Computed values

compound & symmetry & system & method & result \\
\hline
ordered AlP0.5As0.5(110) surface & I-42d, No. 122 & film 7.9 angstroms in thickness & HLE16 & electron affinity χ 4.77 eV \\
HfPd5Zn & P4/mmm, No. 123 & Vac_Hf^0, 28-atom supercell, referenced to the pure elements & DFT-PBEsol & formation energy 5.86 eV \\